PBEsol ΔSCF on r²SCAN+rVV10 geometries run on bare β-Si3N4(0001), N atom (in C6H18N3Si; bonded to 2 C and Si, and to Si of the surface; N-C 1.49 to 1.50 Å, N-Si 2.02 Å, N-surface Si 1.81 Å) of reacted SiH(NMe2)3 (split into C6H18N3Si (on N and Si) and H (on N)), coverage 0.67 per nm² (remark: its lab check passed, but had no case like this; the surface is metastable, as it has a lower form; other products may be lower) finished: N 1s binding energy (referenced to the vacuum level of the adsorbate-free surface, calibrated to one measured line) = 405.71 eV, N 1s CLS relative to the substrate component = 2.89 eV
RPBE ΔSCF on r²SCAN+rVV10 geometries run on bare Cu(100) surface, N atom (in H3N2; bonded to H and N, and to 2 Cu of the surface) of the adsorbed product of the step N2H4 → NHNH2* + H* (N2H4 dissociates at a bond to H), areal coverage of 0.99 per square nanometer (remark: the product may have lower forms) finished: N 1s core-level binding energy relative to E_F (calibrated against one experimental peak) = 398.74 eV
PBEsol ΔSCF on r²SCAN+rVV10 geometries run on Ge(100)-(2×1):H with H–Ge–Ge–H dimers, N atom (in C4H12NSi; bonded to 2 C and Si) of the adsorbed product of the step Ge-H* + SiH2(NEt2)2 → Ge-SiH2(NEt2)* + HNEt2, areal coverage of 0.78 per square nanometer (remark: its lab check passed, but had no case like this; the product may have lower forms) finished: N 1s binding energy (referenced to the vacuum level of the adsorbate-free surface, calibrated to one measured line) = 402.96 eV
PBEsol ΔSCF on r²SCAN+rVV10 geometries run on amorphous SiO2 surface at a coverage of 4.1 F atoms per nm², N atom (bonded to 2 C and Hf; one of 3 alike) of intact adsorbed Hf(NEt2)4, areal coverage of 0.69 per square nanometer (remark: its lab check passed, but had no case like this; one small patch, and a learned potential made the glass; the surface is metastable, as it has a lower form) finished: N 1s binding energy (referenced to the vacuum level of the adsorbate-free surface, calibrated to one measured line) = 403.35 eV
r²SCAN ΔSCF run on TiN(001)–monoclinic ZrO2(010)–TiN(001) sandwich structure, N atom (bonded to 5 Ti at 2.05 to 2.15 Å and 1 Al at 2.32 Å; bonded to the added Al; in the electrode's outer plane) at Al on Zr's site (2.4 Å into the monoclinic ZrO2(010) from the electrode's outer plane) in a stack (remark: atoms' shifts narrowly missed their lab check; one small model of the interface; the stack has a lower, rebuilt form; includes a wider rearrangement of the stack; the stack's own moments are left out) finished: Fermi-level-referenced N 1s binding energy (calibrated with one measured line) = 396.82 eV, N 1s BE shift vs. the mean BE inside the defect-free electrode = -0.22 eV
RPBE ΔSCF on r²SCAN+rVV10 geometries run on bare Pd(111) surface, N atom (bonded to 2 C and Si, and to Pd of the surface) of intact adsorbed SiMe3(NMe2), areal coverage of 0.95 per square nanometer (remark: its lab check passed, but had no case like this) finished: N 1s core-level binding energy relative to E_F (calibrated against one experimental peak) = 398.77 eV
PBEsol ΔSCF on r²SCAN+rVV10 geometries run on Si(100)-(2×1):F with F–Si–Si–F dimers, N atom (in C2H6N; bonded to 2 C, and to Si of the surface) of reacted Sn(NMe2)4 (split into C6H18FN3Sn (with F from the slab, with no bond to the surface) and C2H6N (on Si)), areal coverage of 0.85 per square nanometer (remark: its lab check passed, but had no case like this; other products may be lower) finished: N 1s binding energy (referenced to the vacuum level of the adsorbate-free surface, calibrated to one measured line) = 404.12 eV
PBEsol ΔSCF on r²SCAN+rVV10 geometries run on bare NiSi(010), in the setting Pnma, whose b is the shortest axis, N atom (bonded to 2 C and Hf, and to Ni of the surface) of intact adsorbed HfCp(NMe2)3, coverage 0.44 per nm² (remark: its lab check passed, but had no case like this; the thin slab distorts; the surface is metastable, as it has a lower form) finished: N 1s core-level binding energy relative to E_F (calibrated against one experimental peak) = 399.02 eV
HSE06 ΔSCF on r²SCAN+rVV10 geometries run on bare wurtzite ZnO(10-10) surface, N atom (in C6H18N3Sn; bonded to 2 C and Sn, and to Zn of the surface; one of 2 alike) of the adsorbed product of the step Sn(NMe2)4 → Sn(NMe2)3* + NMe2*, areal coverage of 0.75 per square nanometer (remark: its lab check passed, but had no case like this; the product may have lower forms) finished: N 1s binding energy (referenced to the vacuum level of the adsorbate-free surface, calibrated to one measured line) = 404.17 eV
PBEsol ΔSCF on r²SCAN+rVV10 geometries run on clean GaN(10-10), surface N atom (bonded to 3 Ga, and to Sn of the adsorbate; 0.1 Å above the adsorbate-free surface's top heavy atom) beside intact adsorbed Sn(NMe2)4, areal coverage of 1.01 per square nanometer (remark: its lab check passed, but had no case like this) finished: N 1s binding energy (referenced to the vacuum level of the adsorbate-free surface, calibrated to one measured line) = 402.18 eV, N 1s CLS relative to the substrate component = 0.10 eV
PBEsol ΔSCF on r²SCAN+rVV10 geometries run on bare GaAs(110), N atom (in H3N2; bonded to H and N, and to Ga of the surface) of the adsorbed product of the step N2H4 → NHNH2* + H* (N2H4 dissociates at a bond to H), coverage 0.74 per nm² (remark: its lab check passed, but had no case like this; the product may have lower forms) finished: N 1s binding energy (referenced to the vacuum level of the adsorbate-free surface, calibrated to one measured line) = 403.36 eV
r²SCAN ΔSCF on r²SCAN+rVV10 geometries run on bare TiN(100), surface N atom (bonded to 5 Ti, and to Mg of the adsorbate; 0.1 Å above the adsorbate-free surface's top heavy atom) beside intact adsorbed MgCp2, coverage 0.86 per nm² (remark: its lab check passed, but had no case like this; partly dissociated, with a bond stretched by over 18%) finished: N 1s core-level binding energy relative to E_F (calibrated against one experimental peak) = 397.14 eV, N 1s CLS relative to the substrate component = -0.08 eV, N 1s initial-state shift vs. the substrate line = -0.06 eV, final-state contribution to the N 1s core-level shift relative to the substrate peak = -0.02 eV